{"formula": "Ca4Rh3Ir3Al2", "sg": "P-6m2", "xc": "DFT (r2SCAN)", "net spin moment [μB per atom]": 0.00}
{"formula": "GdRu", "sg": "Pm-3m", "xc": "DFT (r2SCAN)", "formation energy from the elements [eV per atom]": -0.21}